Simulation summary

hexagonal BaGdSi4N7 (P63mc, hexagonal)
functional: PBE+U
magnetization M: 0.54 μ_B/atom

orthorhombic NbMoO5 (Amm2, orthorhombic), uniaxial [001] strain of -1.5%
functional: PBE
average DOS within approximately ±0.2 eV of the Fermi level: 0.263 states/eV per atom
spin polarization near the Fermi level: 14.02 %
largest on-site spin moment: 0.588 μ_B

YNbO4 (I-4m2), +2.4% biaxial strain in the (100) plane
functional: MACE-MPA-0 (machine-learned potential)
energy relative to the unstrained structure: 12.04 meV per atom
average of the two in-plane principal stresses (tension taken as positive): 4.987 GPa

C14 Laves phase NbFe2 (P63/mmc, hexagonal)
functional: PBE
magnetization M: 0.74 μ_B/atom

tetragonal Sr2NbPbO6 (P4/mmm, tetragonal), at 12 GPa
functional: PET-OMat-S (machine-learned potential)
volume per atom: 14.3 Å³/atom

hexagonal Eu2AgCuP2 (P-6m2, hexagonal)
functional: SCAN
magnetization M: 2.34 μ_B/atom

tetragonal CoNi2Fe (I-4m2, tetragonal)
functional: PET-OMat-S (machine-learned potential)
formation energy per atom: -0.03 eV/atom

trigonal Sc2Ge2Se5 (P-3m1, trigonal)
functional: rVV10
direction-averaged hole mass mh (harmonic mean): 0.741 m_0